r²SCAN+D4 run on BiHLi2O3 (P21/m, #11) finished: electron DOS mass = 1.45 m_e, minimum CB to CB+1 separation ΔE_min around the CBM = 0.04 eV, electron effective mass in the lightest direction = 0.30 m_e, m*e along the heaviest axis = 49.44 m_e, vertical energy gap from the conduction band edge to the next band up = 0.20 eV, valence-band DOS effective mass = 1.40 m_e